Simulation summary

- reaction Ir(CH2CHCHCH2)(Cp)* → Ir(CH2CHCHCH2)* + (Cp)* on Ir(211) precovered with 1.6 (Cp) per nm², simulation cell of 1.82 nm² in the surface plane: RPBE//rev-vdW-DF2 (remark: the barrier may be too high, as the path starts above the reactants' lowest state; DFT didn't follow the whole path) activation barrier from the adsorbed reactant 2.55 eV, energy of the transition state relative to the gas-phase reactant 1.07 eV
- RuO3* → RuO2* + O* on Ru(0001) precovered with 15.7 Si/nm², simulation cell of 1.02 nm² in the surface plane: RPBE//rev-vdW-DF2 (remark: the surface itself rearranges; an adsorbed state may be short-lived; the barrier may be far too high, as the path may not begin at the reactant's lowest pose; the layer is metastable; only an estimate, as no saddle converged) activation barrier from the adsorbed reactant 0.11 eV
- elementary step PH3* → PH2* + H* at the Al/Ru-terminated (110) surface of RuAl: rev-vdW-DF2 (remark: this method missed its lab check; the saddle is mainly another motion than the bond's breaking) activation barrier from the adsorbed reactant 0.07 eV, energy of the transition state relative to the gas-phase reactant -1.66 eV
- dissociation of Mo(N(CH3)2)4* into Mo(CH3NCH2)(N(CH3)2)3* and H* on Mo(110) with 14.3 preadsorbed Al atoms per nm², simulation cell of 1.75 nm² in the surface plane: rev-vdW-DF2 (remark: this method missed its lab check on clean surfaces' barriers; the barrier may be too high, as the path starts above the reactants' lowest state) activation barrier from the adsorbed reactant 0.89 eV, energy of the transition state relative to the gas-phase reactant -0.13 eV
- the reaction chd* → cyclo[CH2CHCHCHCHCH]* + H* on Rh(111) precovered with 3.0 PF3 per nm², 1.01 nm² cell, chd: 1,3-cyclohexadiene: r2SCAN+rVV10//rev-vdW-DF2 (remark: the same calculation in rev-vdW-DF2 missed its lab check on clean surfaces' barriers; the saddle is mainly another motion than the bond's breaking; the slab's lower magnetic state isn't used) activation barrier from the adsorbed reactant 0.36 eV